Simulation summary

## HfZrNb3MoN6 in Amm2, no. 38
HSE03 results
remark: doubtful: it includes the strain energy of another functional's geometry
energy of mixing from Hf2Nb3MoN6 and Zr2Nb3MoN6 in the Amm2 structure: 1.481 meV/atom